According to optB88-vdW//rev-vdW-DF2, copper–ligand bond scission Cu(CH3N(CH3)CH2C(CH3)O)* → Cu* + CH3N(CH3)CH2C(CH3)O* on Al-terminated θ-CuAl2(001) (remark: the same calculation in rev-vdW-DF2 missed its lab check; the saddle has no imaginary mode on a rigid slab) has a forward activation barrier from the adsorbed reactant of 0.32 eV.
According to transition-state theory with Eckart tunneling on r2SCAN-D4//ωB97X-D3(BJ), the gas-phase ligand exchange ScCp3 + Al(CH3)3 → Sc(CH3)Cp2 + Al(CH3)2Cp (remark: not checked against measurements; overstated, as the saddle lies below the reactants) has a log10 k_HPL at 100 °C (k in cm³/molecule/s) of -15.0, a log10 k_HPL at 200 °C (k in cm³/molecule/s) of -14.8, a log10 k_HPL at 300 °C (k in cm³/molecule/s) of -14.7 and a log10 k_HPL at 400 °C (k in cm³/molecule/s) of -14.7.
According to r2SCAN-D4//ωB97X-D3(BJ), the gas-phase dissociative electron attachment e⁻ + AlMe2(acac) → AlMe(acac)⁻ + CH3 (acac: acetylacetonato) (remark: not checked against measurements; a ground state's spin is unsure) has a thermodynamic threshold (T = 0 K) of 2.59 eV.
At the PBEsol on r2SCAN geometries level, Na-for-Ti substitution in amorphous Ti42Si8N50 (arithmetic mean over sites) (remark: not checked against measurements; a learned potential made the glass; some hops differ from the host atom's; some hops don't start from their lowest state; sites were chosen for an easy hop of the host's atom) shows a solute–vacancy binding energy for an adjacent Ti vacancy (positive = attraction) of -0.34 eV.
At the harmonic transition-state theory on optB88-vdW//rev-vdW-DF2 level, the reaction Ni(acac)2* + H* → Ni(acac)* + Hacac* on Ni(111) (Hacac: acetylacetone (enol), acac: acetylacetonate) (remark: the same calculation in rev-vdW-DF2 missed its lab check on barriers; close to its periodic image, so may depend on the cell's size; the saddle is only one stage's, and another may be higher; DFT didn't follow the whole path) shows a log₁₀(k1/s⁻¹), forward step, per site with θ = 1 for each adsorbed reactant, T = 200 °C of 1.6, a log₁₀(k1/s⁻¹), forward step, per site with θ = 1 for each adsorbed reactant, T = 300 °C of 3.9, a log₁₀(k1/s⁻¹), forward step, per site with θ = 1 for each adsorbed reactant, T = 400 °C of 5.5 and a base-10 logarithm of the per-site reverse rate constant in s⁻¹ at 300 °C and unit coverages of 9.0.
According to RPBE, a substitutional antimony impurity (Sb_{Pt}) in platinum in Fm-3m, No. 225 (remark: the same calculation in PBEsol missed its lab check) has a relaxation volume ΔV_rel of 5.0 Å3, a formation energy sensitivity to equibiaxial tensile strain in the (111) plane, ∂E_form/∂ε of -54 meV/% and a ∂E_form/∂ε for [100] uniaxial loading with free lateral relaxation, tensile strain positive of -12 meV/%.
At the rev-vdW-DF2//r2SCAN+rVV10 level, (cyclopentadienyl)trimethoxohafnium adsorbed on a full inhibitor layer of bis(dimethylamino)dimethylsilane (bound by SiMe2(NMe2)2 → SiC6H17N2* + ½ H2; 1.9 per nm²), less one molecule per cell, on bare Ru(0001) (1.57 nm² cell) (remark: not checked against measurements) shows a molecular adsorption energy, E(surface + molecule) − E(surface) − E(molecule) of -1.34 eV.
At the r2SCAN meta-GGA level, layered hexagonal (held flat) GaN with Mg on 25% of the cation sites and Ti on 25% of the cation sites (stress-free, one quasi-random Ga24Mg12Ti12N48 cell) (remark: not checked against measurements) shows a relative energy (wurtzite phase = 0) of 156.6 meV per formula unit.